crystal; case; functional; remark; overall energy of reaction per atom etched [eV]
α-AlF3(01-12), six-coordinated site; reaction Al* + 3 F* + 2 N2H4(g) → Al vacancy + AlF3(N2H4)2(g) at a top Al atom (originally bonded to 6 F), in-plane supercell area: 1.92 nm2; ωB97M-V//r²SCAN+rVV10; not checked against measurements; 2.67
rutile SnO2(110) fluorinated to a coverage of 9.3 F atoms/nm²; reaction Sn* + 4 F* + 3 iPrOH(g) → Sn vacancy + SnF(OiPr)3(g) + 3 HF(g) at a top Sn atom (originally bonded to 5 O and 1 F), in-plane supercell area: 1.29 nm2; ωB97M-V//r²SCAN+rVV10; "r2SCAN+rVV10 missed its lab check on which materials etch; sensitive to the slab's thickness"; 6.57
SrF2 (111); reaction Sr* + 2 F* + PMe3(g) → Sr vacancy + SrF2(PMe3)(g) at a top Sr atom (originally bonded to 7 F), in-plane supercell area: 1.29 nm2; rev-vdW-DF2//r²SCAN+rVV10; not checked against measurements; 5.51
fluorinated m-HfO2(-111), F areal density 18.3 × 10¹⁴ cm⁻²; "reaction Hf* + 4 F* + Ga(NMe2)3(g) → Hf vacancy + HfF3(NMe2)(g) + GaF(NMe2)2(g) at a top Hf atom (originally bonded to 6 F; already out on the surface, 6.3 Å from its lattice site), 1.31 nm² supercell with the surface rebuilt"; RPBE//r²SCAN+rVV10; "r2SCAN+rVV10 missed its lab check on which materials etch; the surface has many rebuilt forms, and lower ones may exist; the surface is metastable, as it has a lower form"; 1.16